Computed values

Crystal; Space group; Theory; Remark; ΔE_f [eV per atom]
Fe2Ni3Pt; P4/mmm; MS-PBEl; doubtful: it includes the strain energy of another functional's geometry; -0.08